Computed values

## gas-phase conversion of RhHF5 to RhH2F4 via protonolysis by H2 with release of HF
ωB97X-D3(BJ) results
length of the new hydrogen–fluorine bond in the second reaction product: 0.93 Å
second-product Mayer bond order for the newly created H–F bond: 0.97

## first-order saddle point on the gas-phase protolysis pathway from InHF2 + H2 to InH2F + HF, along the singlet reaction coordinate
ωB97X-D3(BJ) results
interatomic distance R(H-F) of the incipient bond: 1.21 Å
Mayer bond index for the forming H-F bond: 0.37